| Formula | Space group | System | Functional | Remark | K_0 [GPa] |
|---|---|---|---|---|---|
| C15 ScIr2 | - | - | GGA-PBEsol | - | 239 |
| L12 YPd3 | - | - | r²SCAN | - | 138 |
| BAl2N2As | P3m1 | - | r²SCAN | - | 175 |
| FeNi7B4 | #35 | - | HSE | doubtful | 236 |
| Zr4Si2CN | #164 | using the Ti4Si2CN cell parameters | GGA-PBEsol | - | 390 |
| InGa3P2Sb2 | #35 | using the InAl3P2Sb2 cell parameters | GGA-PBEsol | - | 58 |
| ScMnPd2 | #123 | - | MACE-MPA-0 (machine-learned potential) | - | 122 |
| NiPtSi4 | P21212 | - | HSE | - | 159 |
| Pb2LaBiO6 | #12 | - | r²SCAN | - | 85 |
| Na3CrI6 | P-31c | - | GGA-PBEsol | - | 14 |
| CsMgP | #129 | - | GGA-PBEsol | - | 23 |
| Mg3Cu4Sn | #139 | using the Mg3Cu4Al cell parameters | GGA-PBEsol | - | 111 |